Calculated properties

With CCSD(T) embedded in RPA+, we obtain for vacancy-mediated yttrium self-diffusion in O3 Y2 (bixbyite, triply negative) (remark: not checked against measurements) a migration barrier for a nearest-neighbor hop of 3.52 Å of 3.16 eV.
With r2SCAN, we obtain for the (112) surface plane of Cr1 F6 Ta1 (space group I4/mmm, tetragonal) (terminated by half a layer of F, with F beneath) a surface energy γ of 0.28 J/m².
Calculations on Si on Al's site in BaAl(BO3)F2 (space group P-62c) with r2SCAN with HSE06 band edges (remark: further charges may be stable) yield a trap level E$_{t}$ − E$_{v}$ (+/-) of 6.44 eV and a trap depth E$_{c}$ − E$_{t}$ (+/-) of 1.86 eV.
Calculations on the (001) surface of BaLaCuSe3 (space group Pnma) (ending in Ba over Se, from the bulk band edges) with HSE06 yield an electron affinity of 1.48 eV.
Calculations on the (012) surface plane of As1 Sb1 Se3 (space group P2$_{1}$/m, monoclinic) (Se-terminated, with Se and Sb beneath) with r2SCAN+rVV10 yield a surface energy γ of 0.15 J/m².
With r2SCAN+U, we obtain for the (110) surface plane of Ba2 Mn1 O6 Ta1 (space group I4/mmm, tetragonal) (MnTaO$_{4}$-terminated, with Ba$_{2}$O$_{2}$ beneath, from the bulk band edges) an electron affinity of 4.44 eV.
With r2SCAN, we obtain for the (10-10) surface plane of Ni1 P8 Ta1 (space group P-31c, trigonal) (TaP$_{4}$-terminated, with 2 P beneath) a WF of 4.96 eV.
Calculations on tantalum replacing titanium in tetragonal perovskite BaTiO$_{3}$ with r2SCAN with HSE06 band edges (remark: further charges may be stable; By its imaginary polar vibration the perfect crystal would distort at 0 K, and these numbers are for the undistorted form) yield a trap depth E$_{c}$ − E$_{t}$ (+/0) of 0.00 eV.